Calculated properties

At the r²SCAN level, Mg5Zn2O7 (magnesium zinc oxide) (C2/m) (under uniaxial strain of +4.5% in the [010] direction, other dimensions fixed) shows a mean distance to the nearest neighbour of 2.101 Å, a shortest distance from O to its first shell of neighbours of 2.094 Å and a longest distance from O to its first shell of neighbours of 2.206 Å.
At the GGA-PBEsol level, Ni4Cu3In7 intermetallic (P3m1) (at 5 GPa) (remark: doubtful) shows a volume of 17 Å³ per atom.
At the GGA-PBEsol level, TaCr3Si4 (R3) shows a volume of 13 Å³ per atom.
At the PBE+SOC level, ordered MoSi0.5Ge1.5 (Amm2) (remark: doubtful: it includes the strain energy of another functional's geometry) shows an energy of formation of -0.2 eV per atom.
According to r²SCAN, LaYTa2O8 (C2) has a volume of 13 Å³ per atom.
According to PET-OMat-S (machine-learned potential), GaInNAs (Pmm2) has a shear modulus (Hill average) of 31.05 GPa and a Young's modulus (Hill average) of 82.50 GPa.
At the rev-vdW-DF2 level, TaMoTe4 (tantalum molybdenum telluride) (Pm) shows a volume of 26 Å³ per atom.
According to LDA (VWN), ZnGeN2 (zinc germanium nitride) (P-6m2) (remark: doubtful) has a density of states within about 0.2 eV of the Fermi level of 0.338 states/eV per atom.
At the GGA-PBEsol level, Ag9InGaBi intermetallic (P3m1) shows a calculated band gap of 0.0 eV.
At the r²SCAN level, MgAl3 intermetallic (Cmmm) ((001) biaxial strain, ε = +1.5%) shows a volume of 18 Å³ per atom.
At the GGA-PBE level, ordered Hf0.5Ti0.5SiO4 (I-4m2) shows a calculated band gap of 2.6 eV.
At the GGA-PBEsol level, AlBiFe2O6 (R3) (+1.5% uniaxial strain along [0001]) shows a hole mass (harmonic mean over directions) of 1.694 m_e, a largest spin moment on one atom of 3.649 μB, an energy relative to the unstrained cell of 1.021 meV/atom and a uniaxial stress, positive in tension of 2.214 GPa.
According to PET-MAD-S 1.6 (machine-learned potential), Al4C2Ge (R3m) has an elastic constant C11 of 191.6 GPa, an elastic constant C12 of 70.35 GPa, an elastic constant C13 of 58.56 GPa, an elastic constant C33 of 174.2 GPa and an elastic constant C44 of -5.75 GPa.
According to GGA-PBE, ordered AlSb0.5As0.5 (R3m) ((0001) biaxial strain, ε = -2.4%) (remark: without LO-TO splitting) has a top optical phonon of 356 cm⁻¹.
At the PBE+D3(BJ) level, PtTiS2Se2 (C2/m) shows a lattice constant a of 12.35 Å, a lattice constant b of 3.540 Å, a lattice constant c of 5.922 Å, a density of 6.603 g/cm³, a mean distance to the nearest neighbour of 2.454 Å and a β of the conventional cell of 115.4 °.
At the DFT-LDA level, ordered Sn0.5Si0.5C (P-4m2) ((100) biaxial strain, ε∥ = +1%, ε⊥ = 0) shows a calculated band gap of 1.0 eV.
According to PET-OMAD-S (machine-learned potential), ordered Ga0.75Al0.25P (Cm) has a volume of 20 Å³ per atom.
According to PET-MAD-S 1.6+D3(BJ) (machine-learned potential), BiSb3Se3Te3 (R3m) has a bulk modulus of 32 GPa.
At the PBE+D3(BJ) level, a sheet of SnAsSe shows an electron affinity of 4.0 eV.
According to SCAN, Fe (iron) (I4/mmm) (+6.75% [100]/[001] shear strain) has a net moment of 0.0 μB per atom. Measurements on Fe (bct, I4/mmm) find a saturation moment per atom of 2.2 μB (40 K, 0.8 nm film on MgO(001), Au capped, polarised neutron reflection).
At the AM05 level, Ag2CuAl (I-4m2) shows a density of states within about 0.2 eV of the Fermi level of 0.308 states/eV per atom and a mean Fermi velocity of 10.15 10⁵ m/s.
At the GGA-PBEsol level, PbFCl-type zirconium oxysulfide shows a lattice constant a of 3.569 Å, a lattice constant c of 6.329 Å, a density of 5.737 g/cm³, a mean distance to the nearest neighbour of 2.357 Å, a shortest distance from O to its first shell of neighbours of 2.176 Å and a longest distance from O to its first shell of neighbours of 2.176 Å. Measurements on ZrOS (cubic, P213) find a density of 4.87 g/cm³.
According to r2SCAN+D3(BJ), ZrSnTe4 (zirconium tin telluride) (P-3m1) ((0001) biaxial strain, ε = +0.5%) has a density of states within about 0.2 eV of the Fermi level of 0.243 states/eV per atom, an energy relative to the unstrained cell of 0.374 meV/atom and a mean in-plane stress, positive in tension of 0.404 GPa.
According to GGA-PBE, ScInYN3 (scandium indium yttrium nitride) (P-3m1) ((0001) biaxial strain, ε∥ = +1.5%, ε⊥ = 0) has a calculated band gap of 0.6 eV.